{"formula": "amorphous SiO2 with 4.1 OH per nm²", "case": "Si2H6 adsorbed, 1.45 nm² cell, gas at 10 Pa", "xc": "transition-state theory on optB88-vdW//r²SCAN+rVV10", "remark": "not checked against measurements; one patch of a glass that a learned potential made; the slab has a lower form", "log10 of the equilibrium site occupancy (fraction of sites) by the intact molecule at 250 °C, neglecting reactions": -5.2}
{"formula": "amorphous Si3N4 film surface with NH2 and NH site densities of 4.3 and 4.3 nm⁻², respectively", "case": "HfCl4 adsorbed on a full inhibitor layer of butylamine (bound by BuNH2 → C4H11N*; 1.7 per nm²), surface cell area 1.16 nm², p = 10 Pa", "xc": "transition-state theory on ωB97M-V//r²SCAN+rVV10", "remark": "not checked against measurements; one patch of a glass that a learned potential made; the slab has a lower form; with estimated vibrations", "log10 of the equilibrium site occupancy (fraction of sites) by the intact molecule at 250 °C, neglecting reactions": 0.0}
{"formula": "bare Ru(0001)", "case": "(diisopropylamino)silane adsorbed on a full inhibitor layer of (dimethylamino)trimethylsilane (bound by SiMe3(NMe2) → SiC5H14N* + ½ H2; 1.9 per nm²), 1.57 nm² cell, gas at 10 Pa", "xc": "transition-state theory on r²SCAN+rVV10", "remark": "not checked against measurements; with estimated vibrations", "log10 of the equilibrium site occupancy (fraction of sites) by the intact molecule at 250 °C, neglecting reactions": -9.2}
{"formula": "clean (110) surface of tungsten", "case": "tetrakis(dimethylamido)hafnium adsorbed on a full inhibitor layer of iodoethane (bound by EtI → C2H4* + I* + ½ H2; 2.7 per nm²), less one molecule per cell,, surface cell area 1.48 nm², p = 10 Pa", "xc": "transition-state theory on r²SCAN+rVV10", "remark": "not checked against measurements; the reference layer relaxed to a lower form; with estimated vibrations", "log10 of the equilibrium site occupancy (fraction of sites) by the intact molecule at 250 °C, neglecting reactions": -5.9}